wurtzite-structured Al0.67Sc0.33N(0001) thin film with titanium (0001) top and bottom electrodes shorted together, 8 cation planes across the film, ordered cation sublattice with zigzag chains of the minority species, film's in-plane lattice imposed on hcp Ti, no domain walls by r²SCAN+rVV10 (remark: not checked against measurements) => average out-of-plane polar displacement of cations relative to anions in the bulk 0.50 Å
the aqueous cleavage of the Si-Si bond of Si(SiH3)2F-SiH3 (a cluster model of silicon) by F⁻, 3 further explicit waters, etchant at 1 mol/L, associative path by PBE0-D3(BJ)/SMD//B3LYP-D4 (remark: this method missed its lab check; the change with temperature is unreliable) => log10(k_Eyring/s⁻¹) per bond at 80 °C with 1 mol/L etchant -1.1
otherwise H-covered Si(001)-2×1, band of the rock of SiH2 bonded to C and Ge (mixed with the rock of CH3 bonded to Si; one mode per cell) at the reacting site after the step SiH3CH3(g) → SiH2CH3* + H* (at the two atoms of one dimer (bare Ge and bare Ge)), 2.4 nm² cell by r²SCAN+rVV10 (remark: the product may have lower forms) => vibrational frequency in the harmonic approximation 437 cm⁻¹, harmonic frequency ω of the deuterated analog (D for H) 326 cm⁻¹
amorphous indium gallium zinc oxide with an atomic ratio of In:Ga:Zn = 4:2:3, O atom (bonded to 4 In; 2.52 Å from the defect) at interstitial H (charge -1; as H on metal; nearest metals In at 1.9 Å, In at 1.9 Å, Ga at 2.8 Å, Ga at 2.9 Å and In at 3.2 Å) by r2SCAN (remark: not checked against measurements; a learned potential made the glass; usually not the lowest form at this charge; without the cell's charged background, about 0.2 eV higher per unit of positive charge; with the core hole its sign may differ) => O 1s BE shift (initial state only) vs. mean O BE of the defect-free film 0.20 eV, O 1s BE shift (initial state only, same atom, defective minus pristine) -0.24 eV
Mn impurity at the hcp Ru (11-21)[1-100] symmetric tilt GB, taking the place of ruthenium atoms, 1.19 solute atoms per square nanometre by r2SCAN => closest Mn-Ru approach 2.54 Å, Bader charge of the Mn solute 0.71 e, solute-induced expansion normal to the boundary (relative to the clean boundary) -0.01 Å, m_Mn, magnetic moment of the Mn solute 3.22 μB
an isolated pair of neutral Ca and Tl atoms, lowest electronic state found, relative to the separate atoms by scalar-relativistic Hartree-Fock (remark: not checked against measurements; lacks spin-orbit coupling, which matters here) => interaction energy at a separation of 1 Å 187.0 eV, interaction energy at a separation of 1.1 Å 126.5 eV, interaction energy at a separation of 1.2 Å 87.29 eV, interaction energy at a separation of 1.3 Å 60.99 eV, interaction energy at a separation of 1.4 Å 43.11 eV, interaction energy at a separation of 1.5 Å 30.75 eV
the first transition state in the aqueous cleavage of the Si-Si bond of SiH(OSiH3)2-SiH3 (a cluster model of silicon's native oxide) by water, 3 further explicit waters, in pure water, associative path; at this point: Si-O forms and 2 H transfers by B3LYP-D4/C-PCM => length of the Si–Si bond to the leaving group 2.352 Å, imaginary frequency magnitude 645 cm⁻¹, incipient Si–O bond length 1.824 Å, ∠(forming bond, bond to LG) 91 degrees
otherwise bare Si(001)-(2×1), reaction Cl* + H* → HCl(g) (recombinative desorption) at neighbouring atoms of two dimers in one row (Si-Cl and Sn-H), cell cross-section 2.36 nm² parallel to the surface by transition-state theory on RPBE//r²SCAN+rVV10 (remark: r2SCAN+rVV10 missed its lab check on barriers; a state with two lone dangling bonds may have a lower, spin-polarized form; the saddle may be that of another motion) => base-10 logarithm of the barrier-crossing rate constant in s⁻¹ at 400 °C 3.2, base-10 logarithm of the barrier-crossing rate constant in s⁻¹ at 600 °C 5.7, base-10 logarithm of the barrier-crossing rate constant in s⁻¹ at 800 °C 7.3, base-10 logarithm of the barrier-crossing rate constant in s⁻¹ at 1000 °C 8.3
oxygen vacancy near the a-HfO2/a-InGaZn4O7 interface, 1.8 Å into the amorphous InGaZn4O7 from interface 1, total charge +2, reaction: H in the O vacancy + H on a nearby anion → the vacancy + H2 by r²SCAN + harmonic transition-state theory (remark: one path at one site in one model; the reactants have a lower arrangement; only H's modes are counted, with one too many at the saddle; no tunnelling; not checked against measurements) => KIE (k_H/k_D) of the forward reaction at 125 °C 1.8, KIE (k_H/k_D) of the forward reaction at 400 °C 1.3
a-InGaZnO4 obtained at a quenching rate of 3 K ps⁻¹, O atom (bonded to 1 Ga and 2 Zn; 2.90 Å from the defect) at interstitial H (charge +1; as a hydroxyl; nearest metals Zn at 2.4 Å, In at 2.7 Å, Zn at 2.9 Å, Ga at 3.0 Å and Zn at 3.0 Å) by HSE06 on r²SCAN geometries (remark: such values missed their lab check; a learned potential made the glass; includes a lasting rearrangement of the glass) => oxygen-17 quadrupolar coupling C_Q 3.58 MHz
amorphous Si3N4 with surface densities of 4.3 NH2 and 4.3 NH per nm², inhibitor layer of 1,2-ethanedithiol (bound by ethanedithiol + NH2* → C2H5S2* + NH3), cell footprint 1.16 nm² by ωB97M-V//r²SCAN+rVV10 (remark: r2SCAN+rVV10 missed its lab check on layers' densities and losses; one patch of a glass that a learned potential made; the slab has a lower form; this layer may not form) => maximum coverage before sites run out or added molecules gain over 0.6 eV less than the first 3.4 molecules per nm²
reaction Ni(CH2CHCH2)(a) → Ni(CH2CHCH)(a) + H(a) on δ-Ni2Si(100), Ni termination, b < a < c axis convention by rev-vdW-DF2 (remark: this method missed its lab check) => energy barrier for the surface reaction from the adsorbed initial state 0.77 eV
MgCl2(10-14), reaction MgH* + Cl* + H2(g) → MgH2* + HCl(g) at a top Mg atom (originally bonded to 5 Cl), 1.56 nm² cell by ωB97M-V//r²SCAN+rVV10 (remark: not checked against measurements) => ΔE_uptake of the ligand 2.25 eV
α-cristobalite SiO2(101) with 4.9 Q3 silanols (single Si-OH) per nm², reaction O-SiH2(NEt2)* → O-SiH3* + EtN=CHMe (β-hydride elimination; following O-H* + SiH2(NEt2)2 → O-SiH2(NEt2)* + HNEt2; the grafted Si is bonded to one O of the surface), cell cross-section 1.63 nm² parallel to the surface by HSE06-D3(BJ)//r²SCAN+rVV10 (remark: not checked against measurements) => energy of reaction to the separated products 2.17 eV, energy change of reaction to the separated products at the most favorable site identified 2.12 eV, ΔE_rxn (adsorbed products, before desorption) 1.39 eV, desorption energy E_des (gaseous product) 0.78 eV
amorphous HfO2 with 6.7 OH/nm², reaction [C4H4N]* + HfCl4 → Cl* + [C4H4N]HfCl3 at a full inhibitor layer of pyrrole (bound by pyrrole + OH* → C4H4N* + H2O; 3.3 per nm²), less one molecule per cell,, 1.19 nm² supercell, gas pressure 10 Pa by transition-state theory on r²SCAN+rVV10 (remark: not checked against measurements; in the adsorbed product the ligand only bridges to the surface; one patch of a glass that a learned potential made; the separated products may be too high; with estimated vibrations) => E_a,des of the gaseous product at 250 °C (Arrhenius) 0.92 eV, log10 of the pre-exponential of the product desorption step in s⁻¹ at 250 °C 18.5, log10[k_des(product) (s⁻¹)] at 250 °C 9.6
nitrogen–tungsten neutral-atom pair in isolation, lowest electronic state found, head-on collision, vs. center-of-mass energy by scalar-relativistic r²SCAN (remark: not checked against measurements) => distance of closest approach at 300 eV 0.660 Å, distance of closest approach at 1000 eV 0.4591 Å, distance of closest approach at 3000 eV 0.3095 Å